Simulation summary

BeCN2 [I-42d], S on N's site by r2SCAN with HSE06 band edges -> number of unpaired electrons per defect of charge +1 0.00, number of unpaired electrons per defect of charge -1 0.00, number of unpaired electrons per defect of charge -2 1, number of unpaired electrons per defect of charge -3 0.00